Calculated properties

* clean Si(001)-(2×1) surface, band of the Si-H stretch of SiH3 bonded to Si (the lower in wavenumber of 2 such; one mode per cell) at the reacting site after the step Si2H6(g) → Si2H5* + H* (at the two atoms of one dimer (bare Si and bare C)), cell area 2.4 nm²: DFT-PBEsol (remark: the product may have lower forms) harmonic wavenumber 1813 1/cm